First-principles data

crystal & system & functional & calculated band gap [eV] & measured \\
\hline
cubic CsO$_{4}$Cl(001) surface & 4.0 Å film & DFT-PBEsol & 5.8 & - \\
chalcopyrite magnesium germanium diphosphide & - & HSE06@PBE & 2.1 & MgGeP2 (sphalerite, F-43m): band gap 2.0 eV \\